When rhombohedral MoSn₃S₈ in R-3m, #166 is calculated with PBE (remark: not the ground state), the cell volume per atom is 24.2 Å3/atom.
When rhombohedral PbCdSe₂ in R-3m, #166 is calculated with revPBE, the cell volume per atom is 27.7 Å3/atom.
When willemite-II Si3N4 in I-43d is calculated with PBEsol, the density is 3.435 g cm⁻³, the mean distance to the closest neighbouring atom is 1.752 Å, the lattice parameter a is 6.474 Å and the shortest Si–X distance (X any atom) is 1.752 Å. When Si3N4 (phase not stated) is measured, the density is 3.1 g/cm³ (bulk).
When LaSi2 in P4132 is calculated with PBE+D3(BJ), the cell volume per atom is 21.4 Å3/atom.
We ran PBE on orthorhombic ZrWSi₄ in Amm2, #38 (on the lattice of TiWSi4) and found that its mean distance to the closest neighbouring atom is 2.559 Å and its average of the 10 shortest interatomic distances from the Zr site is 2.713 Å.
We ran LDA on trigonal TiMo₄Cr₃N₈ in P3m1, #156 and found that its DOS near EF (about ±0.4 eV) is 0.564 states/eV per atom.
We ran HSEsol on trigonal In₃Ga₂AlSb₆ in P3m1, #156 (P3m1 order with 25% unlike pairs) (remark: doubtful: it includes the strain energy of another functional's geometry) and found that its ΔE relative to the P3m1 ordered structure (0% unlike pairs) is 1.702 meV atom⁻¹.
When rhombohedral NbSi₆C₇ in R3m, #160 (+2% biaxial strain in the (0001) plane) is calculated with revPBE, the DOS near EF (about ±0.4 eV) is 0.169 states/eV per atom.
When orthorhombic Ba₃HfZr₂O₉ in Cmmm, #65 (+3% biaxial strain in the (001) plane, other dimensions held) is calculated with HSE06@PBE, the calculated direct band gap is 5.172 eV.
When cubic Sr₂ScReO₆ in Fm-3m, #225 (+2.25% biaxial strain in the (001) plane) is calculated with SevenNet-l3i5 (machine-learned potential), the cell volume per atom is 13.7 Å3/atom.
When monoclinic Sn₂ZnO₃ in C2/m, #12 is calculated with rev-vdW-DF2 (remark: doubtful: it includes the strain energy of another functional's geometry), the ΔHf is -1.41 eV per atom.
When NaCl-type NdS is calculated with r²SCAN, the DOS near EF (about ±0.2 eV) is 1.387 states/eV per atom, the Fermi velocity averaged over the Fermi surface is 1.942 10⁵ m/s, the spin polarization near EF is 78.37 %, the arithmetic mean of the Voigt and Reuss shear moduli is 40.87 GPa, the Hill Young's modulus EH is 109.4 GPa and the C11 is 206.4 GPa.